Calculated properties

Crystal & Functional & Remark & Interlayer mass-transport rate per path, exchange mechanism, downward, at 25 °C [s⁻¹] & Interlayer mass-transport rate per path, exchange mechanism, downward, at 100 °C [s⁻¹] & Interlayer mass-transport rate per path, exchange mechanism, downward, at 250 °C [s⁻¹] & Interlayer mass-transport rate per path, exchange mechanism, downward, at 400 °C [s⁻¹] \\
\hline
a single Cu adatom at an A step (with a square microfacet), with Ag in every second site of its edge, of Cu(111) & transition-state theory on PBEsol with r2SCAN+rVV10's prefactor & the same calculation in r2SCAN+rVV10 missed its lab check on barriers; the added element's arrangement is assumed; the prefactor is assumed, and may be tenfold off & 3.4e+06 & 4.8e+07 & 1e+09 & 5.5e+09 \\
adsorbed W monomer at a type-B step (triangular microfacet) on Rh(111) & transition-state theory on r2SCAN+rVV10 with PBEsol's prefactor & this method missed its lab check on barriers; the adatom is metastable, as it's lower once it enters or rearranges the surface; the slab's magnetism may be an artefact; the prefactor is assumed, and may be tenfold off; only a scale, as the barrier is under 3 kT & 2.3e+11 & 3.8e+11 & 6.7e+11 & 9.1e+11 \\
single Ir adatom at an Ag-substituted A-type step of Ir(111), with every second edge atom replaced by Ag & transition-state theory on r2SCAN+rVV10 & this method missed its lab check on barriers; the adatom is metastable, as it's lower once it enters or rearranges the surface; the added element's arrangement is assumed; the prefactor is assumed, and may be tenfold off & 42000 & 1.6e+06 & 1e+08 & 1e+09 \\